Calculated properties

Compound	Symmetry	System	Theory	Poisson's ratio (Hill average)	Longitudinal speed of sound in a polycrystal [km/s]	Transverse speed of sound in a polycrystal [km/s]	Elastic Debye temperature [K]
Cr2PtRh	Cmmm, no. 65	on the lattice of V2RhPt	r²SCAN	0.243	5.167	3.011	415.3